Task: estimate the GGA-PBE result for BaYMn2O6 in Pmma, #51.
Answer: formation energy from the elements -2.40 eV/atom

Q: What does r²SCAN give for MgZrNi2Sb2 in I-42d, #122?
A: The formation energy from the elements is -0.69 eV/atom.

Task: estimate the r2SCAN+rVV10 result for NaV2O5 in Pmmn.
Answer: formation energy from the elements -2.60 eV/atom

Task: estimate the r²SCAN result for Ca5Ni9Sn2B2 in P-6m2.
Answer: formation energy from the elements -0.34 eV/atom

Task: estimate the r²SCAN result for pyrite-type iridium ditelluride.
Answer: formation energy from the elements -0.25 eV/atom

Task: estimate the r2SCAN+rVV10 result for CsLa2CuSe4 in R3m (no spin).
Answer: formation energy from the elements -1.74 eV/atom

Q: What does GGA-PBE give for rock-salt silicon monotelluride?
A: The formation energy from the elements is 0.22 eV/atom.

Q: What does r2SCAN+U give for Mn2Cr3O8 in C2/m, #12?
A: The formation energy from the elements is -2.08 eV/atom.

Q: What does r²SCAN give for K2PoO3 in P63?
A: The formation energy from the elements is -1.44 eV/atom.

Q: What does r²SCAN give for BaPt4Ge4 in P4_2/nmc, #137 (treated as non-magnetic)?
A: The formation energy from the elements is -0.61 eV/atom.

Q: What does r²SCAN give for KCuSc2S4 in Cmcm?
A: The formation energy from the elements is -1.76 eV/atom.

Q: What does r²SCAN give for Sr4La3Sb4Cl6 in R-3m, #166?
A: The formation energy from the elements is -2.14 eV/atom.